Calculated properties

r²SCAN+rVV10 run on C₁₃H₁₈Cl₂FeN₄O [P1, #1] finished: N 2p electron count per atom (filled states) = 3.5, DOS-weighted average of E − E_VBM over occupied N 2p states = -6.46 eV, H 1s electron count per atom (filled states) = 0.6, DOS-weighted average of E − E_VBM over occupied H 1s states = -7.46 eV, Fe 3d electron count per atom (filled states) = 6.2, DOS-weighted average of E − E_VBM over occupied Fe 3d states = -3.04 eV